Crystal	Space group	Method	Superconducting critical temperature Tc at μ* = 0.10 without 4f magnetic moments [K]	Superconducting critical temperature Tc at μ* = 0.16 without 4f magnetic moments [K]
TbNi2Si2	I4/mmm	DFT (r2SCAN)	0.99	0.15
AuCu3-type PrSn3	-	DFT (r2SCAN)	8.4	6.3